Computed values

Within PBEsol, hexagonal InH₂Cl [P6/mmm] is found to have a formation energy of -0.07 eV/atom.